Simulation summary

Q: What does r²SCAN+rVV10 give for a surface O atom (bonded to Si, and to Zr of the adsorbate; 0.4 Å below the adsorbate-free surface's top heavy atom) beside the adsorbed product of the step O-Zr(NMe2)3* + O → O-Zr(NMe2)2(NMeCH2)* + OH (earlier: Zr(NMe2)4 binds at O-H and loses NMe2 as HNMe2) on α-cristobalite SiO2(101) surface with 4.9 single silanol groups per nm² (adsorbed at a surface density of 0.61 × 10¹⁴ per cm²) (remark: the product may have lower forms)?
A: The bond length O-Si is 1.59 Å and the bond length O-Zr (to the adsorbate) is 2.01 Å.